## Ga3AlN2P2 (R3m), (11-20) surface, 8.8 Å film
PET-OMAD-S (machine-learned potential) results
surface energy: 0.59 J/m2